DFT results

crystal  symmetry  case  functional  remark  result  measured
Sr2Pd4PAs3  P-4m2  neutral Pd-on-As antisite (4-fold site), 40-atom cell, from the pure elements  PET-MAD-S 1.6 (machine-learned potential)  -  defect formation energy 0.56 eV  -
InAl4P5  I-4  (100) surface, 4.4 Å film  PET-OMat-S (machine-learned potential)  -  surface energy 1.05 J/m2  -
Hf2Ga2Al  Fdd2  (100) surface, 9.3 Å film  BLYP  doubtful: it includes the strain energy of another functional's geometry  surface energy 1.11 J/m2  -
Ca2IrNi4Sb3  C222  Cu substituting for Ni (site 3 of 3), 1 in 12  r²SCAN  -  lattice constant a 5.940 Å; lattice constant b 5.903 Å; lattice constant c 10.54 Å; mean distance from the doped site to its 5 nearest neighbours 2.569 Å; change in volume per atom 0.355 %  -
rhombohedral AuCaBa2  R3m, #160  (11-20) face, d_slab = 8.9 Å  HSE  -  work function 2.35 eV  -
Ta3WMo2  -  (100) film, about 9 Å thick (on the ordered crystal's own axes)  r²SCAN  -  work function 4.78 eV  -
NaIrS2  P-3m1  (11-20) surface, 9.1 Å film  HSE  -  calculated smallest direct gap 1.246 eV  -
monoclinic Zn3MgSrO5  Cm, #8  -  rigid-ion Morse (force field)  -  volume 11.1 Å³/atom  -
Sc5Ga2Si  Fmmm  neutral Ga-on-Si antisite, 32-atom cell, from the pure elements  HSE  doubtful: it includes the strain energy of another functional's geometry  defect formation energy 0.31 eV  -
Ga2Ag2MgSr  -  (10-10) thin film, approx. thickness 12 Å, Hg instead of the outermost Ag  GGA-PBEsol  doubtful  density of states within about 0.2 eV of the Fermi level 0.395 states/eV per atom  -
Ga5N2P2Sb  Cm  neutral Ga vacancy (site 3 of 5), 30-atom cell  rVV10  -  density of states within about 0.4 eV of the Fermi level 0.194 states/eV per atom  -
tetragonal AuY5Se4  I4/m, #87  (100) face, d_slab = 4.5 Å  SevenNet-l3i5 (machine-learned potential)  -  surface energy 0.69 J/m2  -
orthorhombic AlFeMgO4  Imma, #74  neutral Fe on the Mg site (FeMg), 28-atom supercell  WC  -  net spin moment of the cell 4 μB; largest spin moment on one atom 3.798 μB  -
chalcopyrite AGS  I-42d, #122  Ag-site Cr (CrAg), 1 in every 8 substituted  r²SCAN  -  calculated widest gap near the Fermi level 0.655 eV; calculated gap between filled and empty levels 0.031 eV  undoped AgGaS2 (chalcopyrite, I-42d): band gap = 2.64 eV
Te2As2Se  -  Sc substituting for Te in a sheet, 1 in 24  r²SCAN  -  mean distance from the doped site to its 3 nearest neighbours 2.713 Å  -
monoclinic Ba2CN2Br2  C2/m, #12  (010) face, d_slab = 11.5 Å  HSE  -  electron affinity 1.28 eV  -